Simulation summary

formula, space group, case, theory, remark, result, measured
Sc3GaO6, R3, "(11-20) biaxial strain, ε = -3%", r2SCAN, -, strain energy 20.93 meV per atom; direction-averaged in-plane stress σip (positive for tension) -10.02 GPa, -
Ru2Co3Ni3, P-4m2, -, LDA, -, average DOS within approximately ±0.2 eV of the Fermi level 1.621 states/eV per atom; spin polarisation near the Fermi level -6.94 %; largest single-site spin moment (m_max) 1.021 μ_B, -
Ti2SiTe6, C2/m, "(001) biaxial strain, ε = -1%", PBE+D3(BJ), -, cell parameter a 19.94 Å; b-axis length 3.592 Å; lattice constant c 6.359 Å; ρ_calc 6.489 g cm⁻³; mean nearest-neighbour distance 2.713 Å; shortest Ti–neighbor distance in the first coordination shell 2.724 Å, -
chalcopyrite AgGaS2, I-42d, -, HSE06@PBE, -, calculated energy gap 2.02 eV, band gap = 2.56 eV
Hg2SSe, P3m1, -, Stillinger-Weber (force field), -, G_VRH 21.28 GPa; modulus of elasticity (Hill average) 57.04 GPa; elastic tensor component C11 89.76 GPa; elastic tensor component C12 46.86 GPa; elastic tensor component C13 42.14 GPa; elastic tensor component C33 93.52 GPa, -
Ti2InN MAX phase, -, under an applied pressure of 3 GPa, PBEsol, -, volumetric strain -1.906 %, -
B19 WIr, Pmma, -, WC, "doubtful: the k-mesh, or the interpolation on it, may be too coarse", average DOS within approximately ±0.2 eV of the Fermi level 0.611 states/eV per atom; average vF 5.521 10⁵ m/s, -
TiWAl6, C2/m, -, PET-MAD-S 1.6 (machine-learned potential), -, volume 15.1 Å3/atom, -
AlAs, -, -, PBEsol, -, mean electronic dielectric constant ε∞ 9.569, electronic permittivity = 8.18 (zincblende)
HfZrTiGeO8, I-4, "(001) biaxial strain, ε = +3%", rSCAN, -, calculated energy gap 3.28 eV, -
RuNbO4, Cmmm, -, PW91, -, average DOS within approximately ±0.2 eV of the Fermi level 0.661 states/eV per atom, -
cubic SrHfO3, Pm-3m, -, PBEsol, -, volume 13.9 Å3/atom, -